[PBE] GeSi₅ in Pmma, no. 51: longest Ge–neighbour distance in the first coordination sphere = 2.425 Å
[PBEsol] ZrPt₃Si₃Ge in Pm, no. 6, at p = 8 GPa: longest Ge–neighbour distance in the first coordination sphere = 2.764 Å, dilatation ΔV/V = -4.702 %
[PBEsol] Na₂In₂GeS₆ in Cc, no. 9, uniaxially strained by -1.6% along [001]: longest Ge–neighbour distance in the first coordination sphere = 2.241 Å, average lateral strain = 0.413 %
[rev-vdW-DF2] Sn₃GeO₄ in Cm, no. 8, at p = 3 GPa: longest Ge–neighbour distance in the first coordination sphere = 1.948 Å, dilatation ΔV/V = -8.158 %
[PBE] PtNiGeSi in Pm, no. 6, at p = 15 GPa: longest Ge–neighbour distance in the first coordination sphere = 2.656 Å, dilatation ΔV/V = -7.683 %
[PBEsol] PdNiGeSi in Pmn2₁, no. 31, +0.8% isotropic strain within the (001) plane: longest Ge–neighbour distance in the first coordination sphere = 2.819 Å, strain perpendicular to the (001) plane = -0.825 %
[PBE] Ta₁₀Ge₃Si₃ in Fmm2, no. 42, uniaxially strained by +1.6% along [100]: longest Ge–neighbour distance in the first coordination sphere = 2.718 Å, average lateral strain = -0.445 %
[r²SCAN] RuGe2 in Cmce, -2% biaxial strain in the (001) plane: longest Ge–neighbour distance in the first coordination sphere = 3.009 Å, strain perpendicular to the (001) plane = 3.193 %
[PBEsol] Ru2GeSi in P21, +1.5% biaxial strain in the (001) plane: longest Ge–neighbour distance in the first coordination sphere = 3.010 Å, strain perpendicular to the (001) plane = -1.597 %
[PBEsol] Pt₄Ni₂Ge₃ in Amm2, no. 38, uniaxially strained by -1% along [001]: longest Ge–neighbour distance in the first coordination sphere = 2.705 Å, average lateral strain = 0.548 %
[r²SCAN] Ni₄SiGe₃ in Pm, no. 6, uniaxially strained by +2% along [010]: longest Ge–neighbour distance in the first coordination sphere = 2.824 Å, average lateral strain = -0.719 %
[PBEsol] orthorhombic nickel germanide in Pnma, no. 62: longest Ge–neighbour distance in the first coordination sphere = 2.487 Å
[PBE] GeSiO₄ in C2, no. 5, -2.4% isotropic strain within the (001) plane: longest Ge–neighbour distance in the first coordination sphere = 1.759 Å, strain perpendicular to the (001) plane = 0.584 %
[PBEsol] Sn₂Ge₅Se₇ in C2/m, no. 12, uniaxially strained by -1% along [001]: longest Ge–neighbour distance in the first coordination sphere = 2.920 Å, average lateral strain = 0.307 %
[r²SCAN] TiNbGe₂ in Cmmm, no. 65, -0.5% isotropic strain within the (001) plane: longest Ge–neighbour distance in the first coordination sphere = 3.065 Å, strain perpendicular to the (001) plane = 0.461 %
[PBE] Sn3Si2GeO12 in P2, at 2.5 GPa: longest Ge–neighbour distance in the first coordination sphere = 1.782 Å, dilatation ΔV/V = -6.895 %
[PBEsol] HfGeW2O10 in Pmm2, -3% biaxial strain in the (001) plane: longest Ge–neighbour distance in the first coordination sphere = 1.926 Å, strain perpendicular to the (001) plane = 1.714 %
[PBE] HfGeZr₂O₈ in P1, no. 1, uniaxially strained by +1.5% along [100]: longest Ge–neighbour distance in the first coordination sphere = 1.930 Å, average lateral strain = -0.357 %
[PBE] ScTaPb₂Ge₂ in C2, no. 5, +4.5% isotropic strain within the (100) plane: longest Ge–neighbour distance in the first coordination sphere = 3.155 Å, strain perpendicular to the (100) plane = -3.017 %
[PBEsol] NbReGe₂Si₂ in Cm, no. 8, +0.5% isotropic strain within the (001) plane: longest Ge–neighbour distance in the first coordination sphere = 2.716 Å, strain perpendicular to the (001) plane = -0.295 %
[r²SCAN] HfGeTi₂O₈ in P2, no. 3, -1.2% isotropic strain within the (001) plane: longest Ge–neighbour distance in the first coordination sphere = 1.925 Å, strain perpendicular to the (001) plane = 1.552 %
[PBE] Cu₁₂Sn₂SiGe in Fmm2, no. 42, -1% isotropic strain within the (010) plane: longest Ge–neighbour distance in the first coordination sphere = 2.821 Å, strain perpendicular to the (010) plane = 1.280 %
[r²SCAN] GeBiSbTe₄ in C2/m, no. 12, -1% isotropic strain within the (010) plane: longest Ge–neighbour distance in the first coordination sphere = 2.992 Å, strain perpendicular to the (010) plane = 0.896 %
[PBEsol] Pd₂Ni₂SiGe₃ in Pm, no. 6, -1.5% isotropic strain within the (001) plane: longest Ge–neighbour distance in the first coordination sphere = 2.804 Å, strain perpendicular to the (001) plane = 1.813 %
[PBEsol] Ge₂STe in Cm, no. 8, uniaxially strained by -3% along [010]: longest Ge–neighbour distance in the first coordination sphere = 3.090 Å, average lateral strain = 1.036 %
[PBE] Sn₃GeSi₂N₈ in Pm, no. 6, uniaxially strained by -1% along [001]: longest Ge–neighbour distance in the first coordination sphere = 1.878 Å, average lateral strain = 0.355 %
[rev-vdW-DF2] Sn₂Ge₂SSe₃ in Pm, no. 6, uniaxially strained by +2.4% along [100]: longest Ge–neighbour distance in the first coordination sphere = 2.636 Å, average lateral strain = -0.683 %
[PBE] Si₂GeO₆ in C222, no. 21, uniaxially strained by -0.8% along [100]: longest Ge–neighbour distance in the first coordination sphere = 1.744 Å, average lateral strain = 0.280 %
[rev-vdW-DF2] α-germanium selenide in Pnma, no. 62, uniaxially strained by -1.5% along [001]: longest Ge–neighbour distance in the first coordination sphere = 2.621 Å, average lateral strain = 0.492 %
[PBE] Ti₃GeO₈ in Cmmm, no. 65: longest Ge–neighbour distance in the first coordination sphere = 1.959 Å
[r²SCAN] Sc3Co2Ge3 in Cmcm, -2% biaxial strain in the (001) plane: longest Ge–neighbour distance in the first coordination sphere = 2.470 Å, strain perpendicular to the (001) plane = 1.769 %
[PBEsol] HfCo5NiGe6 in Cmm2, +1.5% uniaxial strain along [100]: longest Ge–neighbour distance in the first coordination sphere = 2.630 Å, average lateral strain = -0.335 %